Computed values

| Formula | Case | Theory | Remark | Result |
|---|---|---|---|---|
| V_N near the Al2O3/Al0.25Ga0.75N(0001) interface | 4.0 Å inside Al0.25Ga0.75N from interface 1, where its Ga face (0001) meets Al2O3, site with bonds to 2 Al and 2 Ga | TASK | one site in one model; one charge is only metastable; the same calculation in HSE06 missed its lab check | trap energy ET − EV for the +2/+1 transition, with respect to the Al0.25Ga0.75N valence band -0.06 eV |
| •Ga≡N3 defect near the interface of Si3N4 on polar-face Al0.25Ga0.75N | 0.6 Å into Al0.25Ga0.75N from its metal-face (0001) plane, which forms interface 1 with Si3N4 | HSE06 | one site in one model; the defect moves or rebonds away from this site; this method failed its lab check on Si and SiC | trap energy ET − EV for the +1/-1 transition, with respect to the Al0.25Ga0.75N valence band 2.66 eV; distance below the Al0.25Ga0.75N CBM of the Fermi level at which charge states +1 and -1 have equal formation energy 1.06 eV; +1/-1 CTL referenced to the VBM of amorphous Si3N4 1.92 eV; trap depth below the conduction band of amorphous Si3N4, +1/-1 transition 2.53 eV |